Calculated properties

non-crystalline SiO2 carrying 4.1 Si-CH3 terminations per nm² of surface, N atom (in a molecule with no bond to the surface; bonded to N and C) of intact adsorbed benzotriazole, coverage 0.69 per nm² by r²SCAN ΔSCF on r²SCAN+rVV10 geometries (remark: not checked against measurements; one small patch, and a learned potential made the glass) -> core-level N 1s binding-energy shift (relative to N bonded to N and C in gaseous benzotriazole) -1.26 eV, initial-state part of the N 1s shift (relative to N bonded to N and C in gaseous benzotriazole) -0.36 eV, final-state (screening) part of the N 1s shift (relative to N bonded to N and C in gaseous benzotriazole) -0.90 eV